Simulation summary

DFT-HSE06 predicts that N on O's site next to a vacancy of O in alpha-quartz SiO2 (P3221) (remark: N_O–v_O(+1) is lower with its parts further apart) has an ε(1+/1-) − E$_v$ of 3.78 eV and an E$_c$ − ε(1+/1-) of 4.03 eV.